First-principles data

formula, symmetry, theory, net magnetic moment [μB per atom]
Gd6PoO12, R-3, r²SCAN, 0.00
tetragonal Ba5Sr4, I4/mmm, r²SCAN, 0.08
tetragonal MgNb4Ru5, P4/mmm, r²SCAN, 0.08
CuRh(SO4)2, C2/m, r²SCAN, 0.00
Hf3Fe2Co7, R-3m, r²SCAN, 1.09
rhombohedral Li2MnSnCl6, R3, r2SCAN+U, 0.00
α-VO(SO4), P4/n, r2SCAN+U+rVV10, 0.14
orthorhombic CoCrSe3, Cmc2_1, r²SCAN, 0.84
tetragonal Sc3FePd12, P4/mmm, r²SCAN, 0.00
monoclinic Co2P2O7·2H2O, P2_1/c, r2SCAN+U, 0.00
monoclinic CoPtCl6, C2/c, r2SCAN+U+rVV10, 0.00
AlB2-type ytterbium diboride, -, r²SCAN, 0.00
monoclinic Rb2NaVI6, C2/m, r2SCAN+U+rVV10, 0.20
orthorhombic Ba2BiMnTe5, Cmc2_1, r2SCAN+rVV10, 0.44
Na3Pa2NpSe6, C2/m, r2SCAN+rVV10, 0.67
monoclinic CaCoP4O12, C2/c, r2SCAN+U, 0.00